According to LAK, SiO2 in P6222 has a ΔE relative to P6322 of -9.04 meV/atom.